Computed values

alpha-NaOH by G₀W₀@r2SCAN -> calculated minimum direct gap minus fundamental gap from G0W0, excluding exciton binding 0.00 eV